{"compound": "La3RhTe2", "space_group": "I4/mmm", "method": "r2SCAN+rVV10", "width of hyperbolic range [eV]": 0.00, "mean interband ε2 from 800 to 2500 nm": 6.6}
{"compound": "La8P3Te4Se", "space_group": "R-3m", "method": "r2SCAN+rVV10", "width of hyperbolic range [eV]": 0.16, "mean interband ε2 from 800 to 2500 nm": 11}
{"compound": "ordered SrMg0.5Zn1.5", "space_group": "Imm2", "method": "r2SCAN", "width of hyperbolic range [eV]": 0.00, "mean interband ε2 from 800 to 2500 nm": 30}
{"compound": "Ba2RhPdIn4", "space_group": "Amm2", "method": "r2SCAN", "width of hyperbolic range [eV]": 0.00, "mean interband ε2 from 800 to 2500 nm": 31}
{"compound": "Sc4RhPd2Zn", "space_group": "R-3m", "method": "r2SCAN", "width of hyperbolic range [eV]": 0.00, "mean interband ε2 from 800 to 2500 nm": 28}
{"compound": "La2Ni3PtSn4", "space_group": "P-4m2", "method": "r2SCAN", "width of hyperbolic range [eV]": 0.00, "mean interband ε2 from 800 to 2500 nm": 26}
{"compound": "CaPd5Ga7", "space_group": "Imm2", "method": "r2SCAN", "width of hyperbolic range [eV]": 0.00, "mean interband ε2 from 800 to 2500 nm": 54}
{"compound": "TaMo5", "space_group": "Cmmm", "method": "r2SCAN", "width of hyperbolic range [eV]": 0.00, "mean interband ε2 from 800 to 2500 nm": 32}